Simulation summary

aqueous complexation equilibrium Ag(C3H4N2)(H2O)2⁺ + C3H4N2 = Ag(C3H4N2)2⁺ + 2 H2O, ligand, in any protonation state: imidazole; ωB97M-V/C-PCM//B3LYP-D4 with no outer waters (remark: the same calculation in ωB97M-V/SMD missed its lab check); log10 of the binding constant at 25 °C 7.3
aqueous equilibrium [Ti(H2O)6]³⁺ + C2H4O7P2⁴⁻ ⇌ [Ti(C2H5O7P2)(OH)(H2O)3]⁻ + 2 H2O, ligand, in any protonation state: 1-hydroxyethane-1,1-diphosphonate; PBE0-D3(BJ)/SMD//B3LYP-D4 with no outer waters (remark: the same calculation in ωB97M-V/SMD missed its lab check; the method's mean absolute error on like measurements is 10.0 log units); log10 of the binding constant at 25 °C 53.1
conversion of [Cu(C6H4N3)(H2O)] to [Cu(C6H4N3)2]⁻ in water by uptake of one C6H4N3⁻ anion and loss of H2O, ligand, in any protonation state: benzotriazole; ωB97M-V/C-PCM//B3LYP-D4 with no outer waters (remark: the same calculation in ωB97M-V/SMD missed its lab check); log10 of the binding constant at 25 °C 10.5
ligand exchange reaction [GeCl(H2O)2]⁺ + Cl⁻ → [GeCl2(H2O)] + H2O in water; ωB97M-V/SMD//B3LYP-D4 with 12 explicit outer waters plus a DLPNO-CCSD(T) correction found without them (remark: the same calculation in ωB97M-V/SMD missed its lab check; the method's mean absolute error on like measurements is 2.3 log units); log10 of the binding constant at 25 °C 0.4
Ba(H2O)9²⁺ + Cl⁻ = BaCl(H2O)7⁺ + 2 H2O (aqueous); r2SCAN-D4/SMD//B3LYP-D4 with no outer waters (remark: the same calculation in ωB97M-V/SMD missed its lab check; the method's mean absolute error on like measurements is 10.1 log units); log10 of the binding constant at 25 °C 5.6
[Co(C3H4N2)(H2O)5]^3+ + C3H4N2 <=> [Co(C3H4N2)2(H2O)4]^3+ + H2O (aqueous), ligand, in any protonation state: imidazole; r2SCAN-D4/SMD//B3LYP-D4 with no outer waters (remark: the same calculation in ωB97M-V/SMD missed its lab check; the method's mean absolute error on like measurements is 10.1 log units; a species may have a lower form); log10 of the binding constant at 25 °C 10.8
reaction [V(H2O)6]³⁺ + C2H4NO2⁻ ⇌ [V(C2H5NO2)(OH)(H2O)4]²⁺ + H2O in aqueous solution, ligand, in any protonation state: glycinate; PBE0-D3(BJ)/SMD//B3LYP-D4 with no outer waters (remark: the same calculation in ωB97M-V/SMD missed its lab check; the method's mean absolute error on like measurements is 10.0 log units); log10 of the binding constant at 25 °C 24.1
[Ce(H2O)8]³⁺(aq) + C4H4O5²⁻(aq) ⇌ [Ce(C4H4O5)(H2O)6]⁺(aq) + 2 H2O, ligand, in any protonation state: L-malate; ωB97M-V/SMD//B3LYP-D4 with no outer waters (remark: this method missed its lab check; the method's mean absolute error on like measurements is 9.3 log units); log10 of the binding constant at 25 °C 14.2; standard Gibbs energy of reaction at 25 °C -81.2 kJ/mol
reaction [Mn(H2O)6]³⁺ + H3SiO4⁻ ⇌ [Mn(H3SiO4)(H2O)5]²⁺ + H2O in aqueous solution, ligand, in any protonation state: silicate; ωB97M-V/C-PCM//B3LYP-D4 with no outer waters (remark: the same calculation in ωB97M-V/SMD missed its lab check); log10 of the binding constant at 25 °C 39.1
the aqueous equilibrium [Au(NO3)(H2O)] + NO3⁻ ⇌ [Au(NO3)2]⁻ + H2O, ligand, in any protonation state: nitrate; ωB97M-V/C-PCM//B3LYP-D4 with no outer waters (remark: the same calculation in ωB97M-V/SMD missed its lab check); log10 of the binding constant at 25 °C 3.6
the aqueous equilibrium [Ga(H2O)6]³⁺ + C4H13N3 ⇌ [Ga(C4H13N3)(H2O)3]³⁺ + 3 H2O, ligand, in any protonation state: diethylenetriamine; r2SCAN-D4/SMD//B3LYP-D4 with 12 explicit outer waters (remark: the same calculation in ωB97M-V/SMD missed its lab check; the method's mean absolute error on like measurements is 2.9 log units); log10 of the binding constant at 25 °C 14.1
ligand exchange reaction [NiBr(H2O)5]⁺ + Br⁻ → [NiBr2(H2O)4] + H2O in water; ωB97M-V/SMD//B3LYP-D4 with 12 explicit outer waters (remark: this method missed its lab check; the method's mean absolute error on like measurements is 2.5 log units); log10 of the binding constant at 25 °C -2.2; standard Gibbs energy of reaction at 25 °C 12.4 kJ/mol
the aqueous equilibrium [RhCl3(H2O)3] + Cl⁻ ⇌ [RhCl4(H2O)2]⁻ + H2O; r2SCAN-D4/SMD//B3LYP-D4 with 12 explicit outer waters (remark: the same calculation in ωB97M-V/SMD missed its lab check; the method's mean absolute error on like measurements is 2.9 log units); log10 of the binding constant at 25 °C -3.4
formation of [Au(C2H3O2)2(H2O)2]⁺ from [Au(C2H3O2)(H2O)3]²⁺ and C2H3O2⁻ with release of H2O in aqueous solution, ligand, in any protonation state: acetate; PBE0-D3(BJ)/SMD//B3LYP-D4 with 12 explicit outer waters (remark: the same calculation in ωB97M-V/SMD missed its lab check; the method's mean absolute error on like measurements is 3.3 log units); log10 of the binding constant at 25 °C 5.5
reaction [Cu(H2O)6]²⁺ + C5H8NO2⁻ ⇌ [Cu(C5H8NO2)(H2O)3]⁺ + 3 H2O in aqueous solution, ligand, in any protonation state: L-prolinate; ωB97M-V/SMD//B3LYP-D4 with 12 explicit outer waters (remark: this method missed its lab check; the method's mean absolute error on like measurements is 2.5 log units); log10 of the binding constant at 25 °C 13.8; standard Gibbs energy of reaction at 25 °C -78.7 kJ/mol
formation of [Sn(SO4)2]²⁻ from [Sn(SO4)(H2O)3] and SO4²⁻ with release of 3 H2O in aqueous solution, ligand, in any protonation state: sulfate; ωB97M-V/C-PCM//B3LYP-D4 with no outer waters (remark: the same calculation in ωB97M-V/SMD missed its lab check); log10 of the binding constant at 25 °C 14.1
complex formation equilibrium C6H5N3 + [Hg(H2O)6]²⁺ ⇌ [Hg(C6H5N3)(H2O)5]²⁺ + H2O in aqueous medium, ligand, in any protonation state: benzotriazole; r2SCAN-D4/SMD//B3LYP-D4 with no outer waters (remark: the same calculation in ωB97M-V/SMD missed its lab check; the method's mean absolute error on like measurements is 10.1 log units); log10 of the binding constant at 25 °C 2.6
the aqueous equilibrium [Rh(H2O)6]³⁺ + C3H3N2⁻ ⇌ [Rh(C3H4N2)(OH)(H2O)4]²⁺ + H2O, ligand, in any protonation state: imidazole; ωB97M-V/SMD//B3LYP-D4 with no outer waters (remark: this method missed its lab check; the method's mean absolute error on like measurements is 9.3 log units); log10 of the binding constant at 25 °C 34.7; standard Gibbs energy of reaction at 25 °C -198.1 kJ/mol
equilibrium [Ca(H2O)9]²⁺ + C2H4O7P2⁴⁻ ⇌ [Ca(C2H4O7P2)(H2O)5]²⁻ + 4 H2O in aqueous solution, ligand, in any protonation state: 1-hydroxyethane-1,1-diphosphonate; r2SCAN-D4/SMD//B3LYP-D4 with no outer waters (remark: the same calculation in ωB97M-V/SMD missed its lab check; the method's mean absolute error on like measurements is 10.1 log units); log10 of the binding constant at 25 °C 25.4
[Bi(NH2OH)(H2O)7]^3+ + NH2OH <=> [Bi(NH2OH)2(H2O)6]^3+ + H2O (aqueous), ligand, in any protonation state: hydroxylamine; PBE0-D3(BJ)/SMD//B3LYP-D4 with 12 explicit outer waters (remark: the same calculation in ωB97M-V/SMD missed its lab check; the method's mean absolute error on like measurements is 3.3 log units); log10 of the binding constant at 25 °C 3.3
anation of aqueous [GaI(H2O)5]²⁺ by I⁻ yielding [GaI2(H2O)4]⁺ + H2O; ωB97M-V/SMD//B3LYP-D4 with no outer waters (remark: this method missed its lab check; the method's mean absolute error on like measurements is 9.3 log units); log10 of the binding constant at 25 °C 1.8; standard Gibbs energy of reaction at 25 °C -10.2 kJ/mol